DFT results

crystal	system	functional	remark	result
freestanding Hf₀.₅Zr₀.₅O₂ membrane with (010) faces and 6 cation layers, derived from the antipolar orthorhombic Pbca polymorph	5 H₂O adsorbed on each side of the slab per 51 Å² cell, Hf and Zr on alternating planes, indexed to a 10.0 × 5.2 × 5.1 Å bulk cell	r2SCAN+rVV10	not checked against measurements; some molecules are loosely bound and turn easily; sensitive to the arrangement of H	mean bond length of O bound to 3 cations (at the face with the lower vacuum level) 2.12 Å; mean Bader charge of O bound to 3 cations (at the face with the lower vacuum level) -1.33 e; mean bond length of OH bound to 1 cation (at the face with the lower vacuum level) 2.09 Å; mean Bader charge of OH bound to 1 cation (at the face with the lower vacuum level) -0.69 e; mean bond length of OH bound to 2 cations (at the face with the lower vacuum level) 2.15 Å; mean Bader charge of OH bound to 2 cations (at the face with the lower vacuum level) -0.68 e
a free-standing (100) film of 5 cation layers cut from tetragonal (P42/nmc) HfO2	indexed on a 3.6 × 3.6 × 5.2 Å cell, bare	r2SCAN+rVV10	not checked against measurements	mean bond length of O bound to 3 cations (at the surface) 2.16 Å; mean Bader charge of O bound to 3 cations (at the surface) -1.33 e
unsupported 4-cation-layer ZrO₂ (110) slab cleaved from the centrosymmetric orthorhombic Pbcn phase	indexed with a = 5.0 Å, b = 5.6 Å, c = 5.2 Å, coverage of 3 H₂O per 39 Å² on each surface	r2SCAN+rVV10	not checked against measurements; the Pbcn crystal isn't quite a minimum; it may have no barrier to the lower form; only metastable	mean bond length of O bound to 3 cations (at the surface) 2.13 Å; mean Bader charge of O bound to 3 cations (at the surface) -1.33 e; mean bond length of O bound to 4 cations (at the surface) 2.20 Å; mean Bader charge of O bound to 4 cations (at the surface) -1.36 e; mean bond length of OH bound to 1 cation (at the surface) 2.01 Å; mean Bader charge of OH bound to 1 cation (at the surface) -0.67 e